We ran PBEsol on Rb2PdTeSe [Imm2] and found that its electron band mass is 0.49 m_e. When Cu3PSSe3 [Cm] is calculated with PBEsol, the B_0 is 80 GPa. When delta-AuSn [P6_3/mmc] (-1% uniaxial strain along [0001]) is calculated with GAM, the calculated energy band gap is 0.00 eV. As measured, unstrained AuSn (B8_1, P63/mmc) has a band gap of 0 eV (a metal, no gap). When LiTa2NbO8 [Cm] is calculated with r2SCAN+D3(BJ)-ATM, the mean high-frequency relative permittivity is 4.274 and the isotropically averaged refractive index n(λ → ∞) is 2.067.